Simulation summary

With DFT (r2SCAN), we obtain for an O atom (bonded to 4 Zn; 3.69 Å from the defect) at an O vacancy holding two H (charge +2; as one H on metal and a hydroxyl; the missing O was bonded to 1 Ga and 3 Zn; nearest metals Ga at 1.7 Å, Zn at 2.3 Å, Zn at 2.8 Å, Zn at 3.0 Å and Zn at 3.4 Å) in non-crystalline Ga-Zn oxide of metal composition Ga:Zn = 1:2 (remark: such values missed their lab check; a learned potential made the glass) a ¹⁷O quadrupole coupling C_Q (eQV_zz/h) of 2.70 MHz and an asymmetry parameter of the nuclear quadrupole interaction of 0.62.
With HSE06 ΔSCF on r2SCAN+rVV10 geometries, we obtain for a surface Zr atom (bonded to 6 O, and to I of the adsorbate; 1.5 Å below the adsorbate-free surface's top heavy atom) beside intact adsorbed SiH2I2 on hydroxylated monoclinic ZrO2(-111) surface (4.5 bridging OH/nm²) (coverage 0.75 per nm²) (remark: its lab check passed, but had no case like this; its calibration, in a metal, may not carry over; at best metastable, as a reacted form is lower; a bond of the surface opens; less sure for a transition metal in a compound) a Zr 3d5/2 binding energy (referenced to the vacuum level of the adsorbate-free surface, calibrated to one measured line) of 186.19 eV.
Calculations on the reaction O-H* + InMe3 → O-InMe2* + CH4 (first ligand exchange) on α-quartz SiO2(10-10) with 7.6 vicinal silanols per nm² (1.31 nm² cell) with ωB97M-V//r2SCAN+rVV10 with a CCSD(T) cluster correction (remark: r2SCAN+rVV10 missed its lab check on barriers) yield an energy barrier measured from the adsorbed state of 0.61 eV, an apparent activation energy (TS relative to the separated reactants) of -0.18 eV, a reverse reaction barrier relative to the adsorbed product state of 2.11 eV and an overall reaction barrier, maximum energy rise from any state to a subsequent state, including product desorption of 0.61 eV.
With hybrid DFT (HSE06), we obtain for the Hf-vacancy pair (Hf_Al–V_Al) in 2H-aluminium nitride (charge 0, spin 1, about Cs symmetry, nucleus: Al with 4 N at 1.87 to 1.89 Å, 1.87 Å from the atom with the most spin, mean of 2 alike, the lower in isotropic coupling's size of 2 such) (remark: the isotropic part lacks core polarization) an isotropic component of the aluminum-27 hyperfine interaction of -14.6 MHz and a b(²⁷Al) = (A_∥ − A_iso)/2 of 0.60 MHz.
Calculations on ScI3 adsorbed on the mixed aluminum/scandium-terminated (111) face of Al3Sc already covered with 5.2 C2H5 species per square nanometer (1.16 nm² cell) with RPBE//rev-vdW-DF2 (remark: the same calculation in rev-vdW-DF2 missed its lab check on clean surfaces; it binds differently on the clean surface) yield a change in adsorbate binding energy from the clean surface (positive = weakened, negative = strengthened) of 1.98 eV.
Calculations on one Cl atom on free-standing monolayer 1H-MoS2 with O in place of one S of the upper face with HSE06-D3(BJ) on r2SCAN+rVV10 geometries (remark: r2SCAN+rVV10 missed the one such barrier measured; bonds of the sheet break open; new bonds form within the sheet; partly strain, at r2SCAN+rVV10's lattice constant) yield a relative energy ΔE at the permeation TS (vs. free atom) of 6.00 eV, an energy at the through-sheet transition state with respect to half a Cl2 molecule of 7.32 eV and an E_TS for crossing the sheet vs an adatom on the pristine sheet of 6.80 eV.
With DD-r2SCAN, we obtain for the Y-vacancy pair (Y_Al–V_Al) in α-aluminium oxide (R-3c) (in its lowest form at each charge) (remark: not checked against measurements) a minimum eigenvalue of the elastic dipole tensor P(q = -1), electron chemical potential at the VBM (positive for a defect that expands the host) of 16.5 eV, an intermediate principal value of the elastic dipole tensor (positive = expansive) for charge state -1, Fermi level at the VBM of 28.2 eV and an elastic dipole tensor, max. principal value (q = -1, E_F at VBM, > 0 for expansion) of 36.1 eV.
With RPBE on rescaled r2SCAN geometries, we obtain for one Br atom captured by the Ru monovacancy in RuSi (ruthenium monosilicide) (Pm-3m) (Br next to 8 Si and 4 Ru, including the vacancy's formation, Br taken from Br2 gas, removed Ru referred to the pure element) (remark: not checked against measurements) an E_sol (no ZPE) of 7.37 eV and an energy of solution corrected for zero-point vibrations using r2SCAN frequencies of 7.38 eV.
Calculations on the band of the in-plane vibration of H bonded to three Rh (the lower in wavenumber of 2 such; one mode per cell) at the reacting site before the step F* + H* → HF (earlier: HF dissociates at a bond to H) on pristine Rh(111) slab (1.0 nm² cell) with rev-vdW-DF2 (remark: such values missed their lab check in r2SCAN+rVV10) yield a harmonic frequency of 719 1/cm.
Calculations on the gas-phase dissociative electron attachment e⁻ + YH(tBu)2 → YH(tBu) + tBu⁻ with ωB97M-V//ωB97X-D3(BJ) (remark: not checked against measurements) yield a 0 K thermochemical threshold energy of 2.68 eV.
Calculations on a free-standing 1.13 nm thick (11-20) film of MoP (P-6m2) (7 atomic layers, with 5.6 O atoms/nm² adsorbed in an ordered layer on the top face, 300 K, current along [1-100]) with PBEsol + non-self-consistent spin-orbit coupling on rescaled r2SCAN geometries (remark: not checked against measurements; functionals differ widely on its moments; run without spin, though it may be magnetic) yield a ballistic conductance per unit width G/W of 3.61 G₀/nm, a conductance per unit cross-section in the ballistic limit of 0.249 ×10¹⁵ S/m², a ballistic conductance per unit area relative to bulk of 0.402, a CRTA conductivity divided by the bulk value at identical τ of 0.152 and a ballistic conductance ratio G/G_clean (same crystallographic direction) of 1.06.
With HSE06 on r2SCAN geometries, we obtain for an In atom (bonded to 5 O; 3.60 Å from the defect) at an O vacancy (charge +2; the missing O was bonded to 3 In and 1 Ga; nearest metals In at 2.1 Å, In at 2.2 Å, In at 2.6 Å, Ga at 2.6 Å and In at 3.6 Å) in non-crystalline In-Ga oxide of metal composition In:Ga = 3:1 (remark: such values missed their lab check, which had only other elements; a learned potential made the glass) a QCC C_Q for In-115 of 243 MHz.